{"formula": "gas-phase dissociative ionization e⁻ + NbO(OH)(OiPr)2 → Nb(OH)(OiPr)2 + O⁺ + 2 e⁻", "xc": "ωB97M-V//ωB97X-D3(BJ)", "remark": "not checked against measurements; a ground state's spin is unsure", "thermochemical threshold energy at 0 K [eV]": 21.37}
{"formula": "α-quartz SiO₂(0001) with Si–O–Si bridges closing the surface and no hydroxyls", "case": "surface Si atom (bonded to 4 O, and to N of the adsorbate; 0.1 Å above the adsorbate-free surface's top heavy atom) beside the adsorbed product of the step Hf(NEtMe)4 → Hf(NEtMe)3* + NEtMe*, adsorbed at a surface density of 0.70 × 10¹⁴ per cm²", "xc": "r²SCAN on r²SCAN+rVV10 geometries", "remark": "the product may have lower forms", "Bader charge of Si (ground state) [e]": 3.19, "Bader charge of Si (with the core hole, counting its charge) [e]": 3.25}